Relaxed structures from a DFT study of Te on As's site next to a vacancy of Al in AlAs (F-43m)

They can include metastable forms, forms that only their symmetry keeps from distorting, and reference structures, such as a clean host or a free molecule. Many lattices were held, and may come from another functional. Learned potentials proposed many of the starting structures, and made any amorphous part.

A supercell with the defect (107 Al, 107 As and 1 Te atoms, charge -2), relaxed in r2SCAN:
215
Lattice="0 0 17.0359 0 17.0361 0 -17.0361 0 0" pbc="T T T"
Al -14.196 2.835 0.014
Al -8.522 2.835 0.004
Al -2.834 2.844 0.005
Al -17.031 5.686 0.003
Al -11.359 5.681 0.002
Al -5.673 5.682 0.004
Al -14.194 8.531 0
Al -8.52 8.519 0.002
Al -2.82 8.541 0.021
Al -11.371 11.354 -0.001
Al -5.672 11.358 0.015
Al -8.526 14.192 0.003
Al -11.382 17.015 0.021
Al -5.683 17.03 0.007
Al -16.939 11.407 0.076
Al -14.246 14.101 0.074
As -15.59 1.413 1.442
As -9.942 1.416 1.417
As -4.271 1.431 1.419
As -12.774 4.263 1.423
As -7.102 4.264 1.419
As -1.416 4.263 1.423
As -15.618 7.108 1.421
As -9.939 7.101 1.421
As -4.256 7.103 1.419
As -12.784 9.946 1.428
As -7.103 9.934 1.421
As -1.414 9.966 1.423
As -9.948 12.778 1.422
As -4.253 12.752 1.444
As -12.809 15.612 1.424
As -7.104 15.614 1.422
As -15.727 12.891 1.527
Te -1.277 15.474 1.561
Al -11.36 2.835 2.845
Al -5.686 2.846 2.843
Al 0 2.825 2.84
Al -14.202 5.684 2.839
Al -8.522 5.682 2.841
Al -2.835 5.686 2.844
Al -11.368 8.528 2.833
Al -5.675 8.522 2.846
Al 0.001 8.551 2.841
Al -14.267 11.429 2.76
Al -8.522 11.363 2.84
Al -11.392 14.195 2.841
Al -5.666 14.198 2.838
Al -8.526 17.033 2.844
Al -2.883 0.043 2.894
Al -2.764 11.406 2.934
Al -14.246 16.962 2.935
As -1.316 12.888 4.148
As -15.726 15.509 4.145
As -12.775 1.425 4.254
As -7.098 1.417 4.263
As -1.396 1.411 4.288
As -15.614 4.256 4.259
As -9.94 4.262 4.259
As -4.256 4.259 4.261
As -12.783 7.105 4.26
As -7.101 7.098 4.26
As -1.418 7.108 4.258
As -9.946 9.944 4.259
As -4.262 9.937 4.253
As -15.623 9.974 4.25
As -12.812 12.784 4.252
As -7.092 12.777 4.259
As -9.948 15.614 4.258
As -4.252 15.591 4.284
Al -0.079 11.427 5.608
Al -2.764 14.102 5.63
Al -14.266 14.276 5.607
Al -16.939 16.96 5.629
Al -11.371 0.001 5.682
Al -14.196 2.827 5.681
Al -8.52 2.839 5.678
Al -2.825 2.834 5.678
Al -11.363 5.685 5.675
Al -5.677 5.68 5.679
Al 0.001 5.684 5.673
Al -14.22 8.547 5.656
Al -8.524 8.525 5.674
Al -2.84 8.532 5.681
Al -11.387 11.38 5.656
Al -5.667 11.355 5.682
Al -8.522 14.196 5.673
Al -5.672 17.021 5.678
As -15.623 1.422 7.102
As -9.937 1.421 7.1
As -4.255 1.417 7.097
As -12.778 4.262 7.094
As -7.098 4.259 7.099
As -1.418 4.264 7.101
As -15.617 7.107 7.094
As -9.94 7.103 7.098
As -4.26 7.098 7.099
As -12.785 9.946 7.09
As -7.103 9.938 7.098
As -1.412 9.944 7.092
As -15.623 12.786 7.062
As -9.946 12.777 7.092
As -4.262 12.783 7.099
As -12.784 15.608 7.09
As -7.103 15.615 7.102
As -1.414 15.613 7.07
Al -14.194 0 8.504
Al -8.52 -0.002 8.517
Al -17.03 2.837 8.515
Al -11.36 2.841 8.515
Al -5.673 2.835 8.515
Al -14.199 5.683 8.51
Al -8.52 5.68 8.515
Al -2.839 5.68 8.518
Al -11.367 8.528 8.508
Al -5.68 8.52 8.516
Al -0.008 8.528 8.508
Al -14.22 11.38 8.489
Al -8.524 11.362 8.511
Al -2.84 11.355 8.504
Al -11.368 14.204 8.508
Al -5.675 14.19 8.514
Al 0.001 14.195 8.484
Al -2.82 17.015 8.495
As -12.777 1.421 9.937
As -7.097 1.418 9.937
As -1.42 1.416 9.932
As -15.616 4.263 9.938
As -9.938 4.26 9.938
As -4.259 4.258 9.939
As -12.779 7.101 9.935
As -7.101 7.099 9.937
As -1.418 7.1 9.936
As -15.617 9.942 9.929
As -9.94 9.938 9.933
As -4.26 9.937 9.937
As -12.783 12.776 9.931
As -7.101 12.776 9.938
As -1.418 12.778 9.928
As -15.618 15.615 9.928
As -9.939 15.616 9.935
As -4.256 15.617 9.933
Al -2.835 14.192 11.35
Al -17.031 17.033 11.35
Al -14.197 2.838 11.355
Al -8.517 2.838 11.357
Al -2.834 2.835 11.353
Al -11.36 5.681 11.355
Al -5.678 5.68 11.356
Al 0.001 5.682 11.354
Al -14.199 8.526 11.353
Al -8.52 8.521 11.355
Al -2.839 8.518 11.356
Al -11.363 11.361 11.351
Al -5.677 11.357 11.356
Al 0.001 11.363 11.352
Al -14.202 14.197 11.352
Al -8.522 14.195 11.354
Al -11.359 17.034 11.355
Al -5.673 17.032 11.354
As -15.613 1.418 12.777
As -9.938 1.42 12.777
As -4.258 1.421 12.777
As -12.777 4.259 12.777
As -7.095 4.258 12.778
As -1.422 4.263 12.773
As -15.616 7.098 12.773
As -9.938 7.098 12.776
As -4.259 7.097 12.778
As -12.778 9.942 12.774
As -7.098 9.937 12.777
As -1.418 9.935 12.772
As -15.614 12.777 12.78
As -9.94 12.777 12.774
As -4.256 12.775 12.777
As -12.774 15.612 12.773
As -7.102 15.617 12.772
As -1.416 15.613 12.773
Al -17.033 2.846 14.19
Al -11.361 2.835 14.201
Al -5.677 2.837 14.199
Al -14.197 5.681 14.198
Al -8.517 5.679 14.198
Al -2.834 5.683 14.201
Al -17.03 8.521 14.199
Al -11.36 8.521 14.195
Al -5.674 8.521 14.201
Al -14.196 11.355 14.209
Al -8.52 11.358 14.197
Al -2.825 11.358 14.202
Al -11.36 14.191 14.201
Al -5.686 14.193 14.19
Al 0 14.196 14.21
Al -14.196 17.022 14.201
Al -8.522 17.032 14.2
Al -2.834 17.031 14.192
As -12.778 1.417 15.619
As -7.098 1.417 15.619
As -1.42 1.43 15.606
As -15.613 4.259 15.618
As -9.938 4.258 15.616
As -4.258 4.259 15.615
As -12.777 7.098 15.615
As -7.098 7.099 15.618
As -1.421 7.104 15.62
As -15.623 9.934 15.614
As -9.937 9.935 15.615
As -4.255 9.939 15.619
As -1.396 12.748 15.624
As -12.775 12.782 15.611
As -7.098 12.773 15.619
As -15.59 15.594 15.623
As -9.942 15.619 15.62
As -4.271 15.617 15.605
Al -16.981 0.043 16.992
Al -2.883 14.141 16.992
